Computed values

Crystal, Symmetry, Method, Remark, Result
Sm(IO3)3·2H2O, P-1, r2SCAN+rVV10, -, elastic constant C11 93.9 GPa; elastic constant C12 18.4 GPa; elastic constant C13 19.3 GPa; elastic constant C22 49.5 GPa; elastic constant C23 9.0 GPa; elastic constant C33 64.3 GPa
BiFeO4, I4_1md, r2SCAN+U, -, pressure coefficient of the band gap dE_g/dP 10.5 meV/GPa; calculated volume deformation potential of the band gap aV -1.74 eV; calculated volume deformation potential of the minimum direct band gap -5.45 eV; logarithmic volume derivative of the magnetic moment 0.09; bulk modulus under hydrostatic loading 166 GPa
ScTi5Ga3, P63/mcm, r²SCAN, -, ħω_p 2.17 eV; root-mean-square Fermi velocity 2.03 ×10⁵ m/s; λ × ρ0 23.0 ×10⁻¹⁶ Ω m²; plasma frequency along the direction where it is lowest 1.43 eV; maximum plasma frequency 3.16 eV; ρλ product along the best axis 11.7 ×10⁻¹⁶ Ω m²
SnP3O9, P-6c2, r²SCAN, -, atomic volume 15.6 Å^3/atom
Fe2P2O7, P-1, r2SCAN+U, -, 3d orbital population per Fe atom (occupied states) 6.2; centroid of the occupied Fe 3d PDOS (E_VBM = 0) -3.23 eV; 3p orbital population per P atom (occupied states) 0.9; centroid of the occupied P 3p PDOS (E_VBM = 0) -6.87 eV; 2p orbital population per O atom (occupied states) 4.9; centroid of the occupied O 2p PDOS (E_VBM = 0) -4.70 eV
Na2MgRh2O6, C2/m, r²SCAN, -, atomic volume 11.5 Å^3/atom
SmPu2O6, P-3m1, r²SCAN, "One compound that might be among its lowest competing phases, SmPu9O20 (structure by analogy, space group P-1, with 30 atoms in its primitive cell), went uncalculated, so the energy above the hull may be too low", E_hull 21 meV atom⁻¹
Ca3Ni3Ge, Cmcm, r²SCAN, -, ⟨V_Bader⟩(Ca) 14.8 Å^3; ⟨V_Bader⟩(Ni) 22.6 Å^3; ⟨V_Bader⟩(Ge) 25.3 Å^3
Ga2(HPO3)3, P6_3/m, HSE06, -, "calculated smallest direct band-gap energy Eg,dir 7.55 eV; calculated band gap with SOC 7.54 eV"
AgAuSn2Se4, Fmm2, r2SCAN+rVV10, -, DOS at EF 0.15 per eV per atom
TlNpCl5, C2/c, r2SCAN+U, -, atomic volume 34.5 Å^3/atom
MgFeGaO4, Imma, r2SCAN+U, -, shear modulus 79.2 GPa; modulus of elasticity in tension 207 GPa; Poisson ratio (ν) 0.31; ρ 4.78 g cm⁻³; bulk modulus under hydrostatic loading 179 GPa; Ranganathan–Ostoja-Starzewski anisotropy index 0.83
Sc5Rh4Au, P4/mmm, r²SCAN, -, 400–700 nm absorption cross section per volume of a sphere in water in the small-particle limit 24 μm²/μm³; 700–1350 nm absorption cross section per volume of a sphere in water in the small-particle limit 5.3 μm²/μm³
Zr3B4, Immm, r²SCAN, -, elastic constant C44 185 GPa; elastic constant C55 188 GPa; elastic constant C66 167 GPa
HgCd2Te2Se, Cmc2_1, r2SCAN+rVV10, -, hole effective mass along b 0.53 m₀; effective hole mass parallel to a 0.94 m₀; c-axis hole effective mass 1.2 m₀
Y2RuAl, P4/mmm, r²SCAN, -, 400–700 nm absorption cross section per volume of a sphere in water in the small-particle limit 14 μm²/μm³; 700–1350 nm absorption cross section per volume of a sphere in water in the small-particle limit 6.1 μm²/μm³